Computed values

| Crystal | System | Method | Remark | Ti 2p3/2 XPS peak position in binding energy (E_F = 0, calibrated to one measured peak) [eV] | Ti 2p core-level shift relative to the mean binding energy inside the defect-free electrode [eV] |
|---|---|---|---|---|---|
| Ti3AlC(001)/monoclinic HfO2(001)/Ti3AlC(001) | Ti atom (bonded to 1 H at 1.81 Å, 1 C at 2.16 Å and 3 Al at 2.67 to 2.83 Å; bonded to the added H; in the electrode's outer plane) at H on O's site (1.6 Å into the monoclinic HfO2(001) from the electrode's outer plane) in a stack | LAK ΔSCF on r²SCAN geometries | atoms' shifts narrowly missed their lab check; one small model of the interface; the stack's own moments are left out | 454.40 | 0.28 |